{"formula": "K2O(111) (Fm-3m) with a TaNi2(110) (I4/mmm) overlayer", "xc": "r2SCAN+rVV10 with HSE06 band edges", "remark": "this method failed a lab check: a barrier's change between two metals on one substrate", "electron barrier [eV]": -0.222, "hole barrier [eV]": 3.44}
{"formula": "Im-3m Ta(110) on Pm-3m CsBr(110)", "xc": "r2SCAN+rVV10 with HSE06 band edges", "remark": "this method failed a lab check: a barrier's change between two metals on one substrate", "electron barrier [eV]": 1.81, "hole barrier [eV]": 3.75}
{"formula": "PtTe2/1L WSSe (S side down) junction", "xc": "r2SCAN+rVV10 with HSE06 band edges", "remark": "this method failed a lab check: a barrier's change between two contacts, against spectra", "electron barrier [eV]": 0.459, "hole barrier [eV]": 1.47}
{"formula": "a-Ti0.7Nb0.3O2.15 deposited on 4H-SiC", "xc": "r2SCAN with hybrid band edges", "remark": "a learned potential made the glass; this method failed a lab check: barrier for electrons", "electron barrier [eV]": -0.351}
{"formula": "Nb2O5(100) (C2/c) with a Na(110) (Im-3m) overlayer, fit 2", "xc": "r2SCAN+rVV10 with HSE06 band edges", "remark": "this method failed a lab check: a barrier's change between two metals on one substrate", "electron barrier [eV]": 0.186, "hole barrier [eV]": 3.92}
{"formula": "monolayer MoS2 on Pd(110)", "xc": "r2SCAN+rVV10 with HSE06 band edges", "remark": "this method failed a lab check: a barrier's change between two contacts, against spectra", "electron barrier [eV]": 0.904, "hole barrier [eV]": 1.17}
{"formula": "GeO2(100) (P42/mnm) with an Ag(100) (Fm-3m) overlayer", "xc": "r2SCAN+rVV10 with HSE06 band edges", "remark": "this method failed a lab check: a barrier's change between two metals on one substrate", "electron barrier [eV]": -0.367, "hole barrier [eV]": 4.12}
{"formula": "GdGaO3(100) (Pnma) with a WN(0001) (P-6m2) overlayer", "xc": "r2SCAN+rVV10 with HSE06 band edges", "remark": "this method failed a lab check: a barrier's change between two metals on one substrate; 4f levels left out", "electron barrier [eV]": 1.90, "hole barrier [eV]": 3.92}
{"formula": "SrSi6N8(010) (Imm2) with a ZrMo2(111) (Fd-3m) overlayer", "xc": "r2SCAN+rVV10 with HSE06 band edges", "remark": "this method failed a lab check: a barrier's change between two metals on one substrate", "electron barrier [eV]": 1.97, "hole barrier [eV]": 2.47}
{"formula": "Cmcm LaRh(001) on Pnma LaBO3(011)", "xc": "r2SCAN+rVV10 with HSE06 band edges", "remark": "this method failed a lab check: a barrier's change between two metals on one substrate", "electron barrier [eV]": 2.11, "hole barrier [eV]": 4.62}
{"formula": "YOF(0001) (R-3m) with a NbTe4(110) (P4/mcc) overlayer", "xc": "r2SCAN+rVV10 with HSE06 band edges", "remark": "this method failed a lab check: a barrier's change between two metals on one substrate", "electron barrier [eV]": 3.18, "hole barrier [eV]": 3.48}
{"formula": "Zr/ZnTe(001) contact", "xc": "r2SCAN with HSE06 band edges", "remark": "this method failed a lab check: a barrier's change between two contacts on one III–V crystal; this method failed a lab check: a barrier's change between two nitrides or other such compounds on Si or Ge", "electron barrier [eV]": 1.07, "hole barrier [eV]": 0.886}